Calculated properties

Compound & System & Theory & Remark & Result \\
\hline
amorphous In-Ga-O with In:Ga = 1:5 & Ga atom (bonded to 4 O at 1.82 to 1.89 Å), quenched sample no. 3, free of defects & r2SCAN with semicore states & such values missed their lab check; a learned potential made the glass & NQCC C_Q for Ga-71 -20.0 MHz \\
adlayer of EtCp on Al-terminated Ni2Al3(10-11) & lateral cell area: 1.93 nm² & RPBE//rev-vdW-DF2 & not checked against measurements; a forced packing, past saturation & mean reaction energy per adsorbate for forming the adlayer from CH$_{4}$(g) and H$_{2}$(g), at 4.7 nm⁻² 8.82 eV \\
clean (100) surface of copper & surface Cu atom (bonded to 8 Cu, and to O of the adsorbate; 0.1 Å above the adsorbate-free surface's top heavy atom) beside the adsorbed product of the step CoCp(CO)2 → Co(C5H5)(CO)* + CO*, at a coverage of 0.99/nm² & r2SCAN on r2SCAN+rVV10 geometries & the product may have lower forms & Cu Bader charge (ground state) 0.13 e; Bader charge on core-ionised Cu, counting the hole's positive charge 0.61 e \\
ionization equilibrium [Mg(C$_{2}$H$_{5}$O$_{7}$P$_{2}$)(H$_{2}$O)$_{4}$]⁻ ⇌ H⁺ + [Mg(C$_{2}$H$_{4}$O$_{7}$P$_{2}$)(H$_{2}$O)$_{4}$]²⁻ in water & ligand, in any protonation state: 1-hydroxyethane-1,1-diphosphonate & PBE0-D3(BJ)/SMD//B3LYP-D4 with 12 explicit outer waters & the same calculation in ωB97M-V/SMD missed its lab check; the method's mean absolute error on like measurements is 2.2 log units & acid ionization constant (pK_a) at 25 °C 6.2 \\
oxidative attack of H$_{2}$O$_{2}$ on the Ge–Si bond of the GeH$_{2}$(SiH$_{3}$)–SiH$_{3}$ cluster model of SiGe in water & 1 M etchant, +4 explicit H2O, multi-step oxidation & ωB97M-V/C-PCM//B3LYP-D4 & this method missed its lab check; ωB97M-V's barriers for Ge and SiGe are far above those from measured etch rates & activation free energy at 25 °C (largest rise from the reactants or any earlier minimum) 130.9 kJ/mol; lg(k/s⁻¹) per bond from Eyring theory at 25 °C and c(etchant) = 1 mol/L -10.1 \\
the reaction cyclo[CH(SiH2)CHCHCHCH]* → (Cp)* + SiH2* on Si-terminated HfSi(210) (axes b < c < a) & - & harmonic transition-state theory on RPBE//rev-vdW-DF2 & - & log10 k$_{f}$(200 °C) in s⁻¹ 13.0; log10 k$_{f}$(300 °C) in s⁻¹ 13.1; log10 k$_{f}$(400 °C) in s⁻¹ 13.1; log10 of the backward rate constant in site⁻¹ s⁻¹ at 300 °C and unit coverages 3.8 \\
gaseous FeOBr2 & name: dibromooxoiron & binary-encounter-Bethe (BEB) theory on G0W0 levels//ωB97X-D3(BJ) & not checked against measurements & electron-impact TICS at 100 eV 12.3 Å²; electron-impact TICS at 200 eV 10.0 Å²; electron-impact TICS at 500 eV 6.10 Å²; electron-impact TICS at 1000 eV 3.76 Å² \\
nucleophilic cleavage by F⁻ of the Si–N bond in the SiF$_{3}$-NHSi(NH$_{2}$)$_{3}$ cluster model of Si3N4 in aqueous media & 3 added explicit waters, c(etchant) = 1 mol/L, along the associative path & ωB97M-V/SMD//B3LYP-D4 & this method missed its lab check; the change with temperature is unreliable; ωB97M-V's Si-N barriers are far below those from measured etch rates & activation free energy at 80 °C (largest rise from the reactants or any earlier minimum) 55.2 kJ/mol; lg(k/s⁻¹) per bond from Eyring theory at 80 °C and c(etchant) = 1 mol/L 4.7 \\